Computed values

We ran DFT-HSE06 on a nickel interstitial in gallium nitride (GaN) (charge +2, spin 1, about C3v symmetry, nucleus: Ga with 4 N at 1.93 to 2.01 Å, 4.07 Å from the atom with the most spin, mean of 3 alike) and found that its nuclear quadrupole coupling constant (NQCC) of gallium-69 is 22.3 MHz, its η is 0.10, its ∫(ρ↑ − ρ↓) dV over the atom's Voronoi cell is 0.014 electrons, its PAW-sphere s spin population of the atom is 0.004 electrons, its integrated p spin density inside the atomic PAW sphere is 0.011 electrons and its d-orbital spin population in the atom's PAW sphere is 0.002 electrons.